Calculated properties

PET-OMAD-S (machine-learned potential) gives Ag3NbSe4 in P-42m a relative energy E_rel (reference: P-43m ordering) of 75.19 meV/atom.
revTPSS gives ordered Al0.75In0.25P in Amm2 (Imm2 atomic arrangement) (remark: doubtful: it includes the strain energy of another functional's geometry) a relative energy E_rel (reference: P-43m ordering) of 6.674 meV/atom.